First-principles data

## clinopyroxene MgGeO₃
DFT-HSE06 results
E_f: -2.22 eV per atom
experimental value: MgGeO3 (phase not stated): formation enthalpy -1208.3 kJ/mol (298 K)

## monoclinic TaNb₁₁Si₁₁B (space group Cm, no. 8)
DFT-r2SCAN results
ρ: 7.02 g/cc
E_compound − E_competing phases: 77 meV atom⁻¹
cohesion energy: 6.26 eV per atom
D(E_F): 0.48 per eV per atom

## tetragonal nickel tin antimonide (Ni₆SnSb) (space group P4/mmm, no. 123)
DFT-r2SCAN results
cell volume per atom: 12.6 Å3/atom

## cubic lead magnesium zinc oxide (PbMg₂₄Zn₇O₃₂) (space group Pm-3m, no. 221)
DFT-r2SCAN results
ρ: 4.69 g/cc
E_compound − E_competing phases: 76 meV atom⁻¹
cohesion energy: 4.82 eV per atom